We ran PET-OMat-S (machine-learned potential) on Mg3SnSe4 (I-42m) and found that its lowest optical-branch frequency at the BZ center (negative for an imaginary mode) is 67.67 cm-1.